PBEsol gives SnGeSeTe (R3m, no. 160) ((10-10)-plane biaxial strain: -1%) an energy relative to the unstrained cell of 1.380 meV/atom and a mean in-plane stress, positive in tension of -0.804 GPa.
PBEsol+DMFT predicts that MgSc2TiO (P4/mmm, no. 123) (using the MgSc2ZrO cell parameters) has a computed band gap of 0.00 eV.